Q: What does r2SCANh give for lithium tetrathioantimonate (Li₃SbS₄) (Pmn2₁)?
A: The E_form is -1.02 eV per atom.

Task: estimate the r2SCAN+U result for LiMn₂F₅ (Cmcm).
Answer: E_form -2.96 eV per atom

Task: estimate the PBE result for fluorite-type CuAl2 (Fm-3m).
Answer: E_form -0.18 eV per atom
Experiment gives CuAl2 (I4/mcm) a formation enthalpy of -9.75 kcal/mol (298 K).

Task: estimate the r2SCAN+U result for GaAl₂CrO₆ (R3).
Answer: E_form -2.82 eV per atom